Simulation summary

LAK gives NbTa5IrPt in Pmm2 (+2% biaxial strain in the (100) plane) a density of states within about 0.2 eV of the Fermi energy of 0.702 states/eV per atom.
rev-vdW-DF2 predicts that InPN2 in Pmmn (on the lattice of InBN2) has a density of states within about 0.2 eV of the Fermi energy of 0.353 states/eV per atom.
revPBE+D3(BJ) gives In5N2Sb3 in I-4m2 (+0.8% biaxial strain in the (001) plane) a density of states within about 0.2 eV of the Fermi energy of 0.353 states/eV per atom.
GFN1-xTB (tight binding) gives Ge3Si2C in P3m1 (-1.5% biaxial strain in the (0001) plane, other dimensions held) a density of states within about 0.2 eV of the Fermi energy of 0.095 states/eV per atom, an E_strain of 5.458 meV/atom and an average of the two in-plane principal stresses (tension taken as positive) of -3.046 GPa.